First-principles data

wurtzite GaN (space group P63mc), Be dopant on a Ga site neighboring a Mg dopant on a Ga site, charge -1, spin 1/2, about C1 symmetry, nucleus: Ga with 4 N at 1.93 to 1.97 Å, 1.97 Å from the atom with the most spin / DD-PBE0 on HSE06 geometries (remark: the isotropic part lacks core polarization) / isotropic ⁶⁹Ga hyperfine coupling a -91.9 MHz / axial ⁶⁹Ga hyperfine coupling b (A∥ = a + 2b) 2.13 MHz